{"formula": "MnCdCl4", "case": "2D slab", "xc": "r2SCAN", "E_vac − E_CBM [eV]": 3.78}
{"formula": "MoSeTe", "case": "2D slab", "xc": "HSE06", "remark": "doubtful", "E_vac − E_CBM [eV]": 3.99}
{"formula": "Sn3ZrS8", "case": "2D slab", "xc": "PBE", "E_vac − E_CBM [eV]": 6.04}
{"formula": "Re2Se3S", "case": "2D slab, biaxial in-plane strain ε = -1.5%", "xc": "PBE", "remark": "doubtful", "E_vac − E_CBM [eV]": 3.76}